Simulation summary

| Crystal | Case | Theory | Remark | Result |
|---|---|---|---|---|
| H-terminated Si(100)-(2×1), one H per dimer atom | etch step (*Si)2Si(OH)2 + H2O(g) + NH3(g) → (*Si)Si(OH)3 + *SiH + NH3(g) (H2O breaking the Si-Si back bond, with NH3 as the proton's relay; once the site has reacted with 1 H2O), 1.18 nm² cell | r²SCAN+rVV10 | the saddle covers only part of the step | zero-point correction to the activation barrier (from the adsorbed state) -0.12 eV; zero-point correction to the transition-state energy (relative to the separated reactants) 0.07 eV |
| Si₀.₅Ge₀.₅(100)-(2×1) with its dimer atoms each bearing one H | etch step (*Ge)GeF3 + HF(g) + H2O(g) → *GeH + GeF4(g) + H2O(g) (HF breaking the last Ge-Ge back bond, with H2O as the proton's relay; once the site has reacted with 2 HF), 1.22 nm² cell | r²SCAN+rVV10 | one random arrangement of the alloy | zero-point correction to the activation barrier (from the adsorbed state) -0.12 eV; zero-point correction to the transition-state energy (relative to the separated reactants) 0.06 eV; zero-point correction to the co-adsorption energy of both molecules before reaction 0.18 eV; zero-point correction to the reaction energy (from the separated reactants to the separated products) 0.00 eV |
| non-crystalline SiO₂ with 4.1 surface OH per nm² | reaction O-H* + SiCl4 → O-SiCl3* + HCl (first ligand exchange), 1.45 nm² cell | r²SCAN+rVV10 | one patch of a glass that a learned potential made | zero-point correction to the activation barrier (from the adsorbed state) -0.02 eV; zero-point correction to the transition-state energy (relative to the separated reactants) -0.01 eV; zero-point correction to the adsorption energy before reaction 0.01 eV; zero-point correction to the reaction energy (from the separated reactants to the separated products) -0.13 eV |